Calculated properties

HSE06 predicts that Cu substituting for W in 2H-WSe2 (P63/mmc) (1 in 8) has a calculated largest spacing between adjacent energy levels near the Fermi level of 0.265 eV and a calculated HOMO-LUMO gap of 0.000 eV. Experimentally, WSe2 (P63/mmc) has a band gap of 1.2 eV (n-type).
r²SCAN+D3(BJ)-ATM predicts that trigonal MgZn5S3Te3 (P3m1) has a calculated largest spacing between adjacent energy levels near the Fermi level of 0.690 eV and a calculated HOMO-LUMO gap of 0.690 eV.
r²SCAN+D3(BJ) gives I-site Te in a sheet of LaPtI (1 of 8 replaced) a calculated largest spacing between adjacent energy levels near the Fermi level of 0.934 eV and a calculated HOMO-LUMO gap of 0.050 eV.
HSE06 gives a neutral Br-on-Cl antisite in a sheet of Bi2O2ClBr (under -2% of biaxial strain in its plane, 24-atom cell) a calculated largest spacing between adjacent energy levels near the Fermi level of 3.675 eV and a calculated HOMO-LUMO gap of 3.675 eV.
DSH gives a neutral Cd-on-Te antisite (next to 4 Cd) in MgCd5Te6 (P2) (24-atom cell) (remark: doubtful) a calculated largest spacing between adjacent energy levels near the Fermi level of 0.696 eV and a calculated HOMO-LUMO gap of 0.696 eV.
HSE06 gives Zn-site Hg (4-fold site) in rhombohedral KZn4P3 (R-3m) (1 of 16 replaced) a calculated largest spacing between adjacent energy levels near the Fermi level of 0.866 eV and a calculated HOMO-LUMO gap of 0.866 eV.
DSH gives monoclinic Re6Cl17F (Cm) a calculated largest spacing between adjacent energy levels near the Fermi level of 2.193 eV and a calculated HOMO-LUMO gap of 2.193 eV.
DD-RSH-CAM predicts that triclinic Tl2GeSe3 (P-1) has a calculated largest spacing between adjacent energy levels near the Fermi level of 1.843 eV and a calculated HOMO-LUMO gap of 1.843 eV. Measurements on Tl2GeSe3 (P-1) find a band gap of 1.7 eV (triclinic).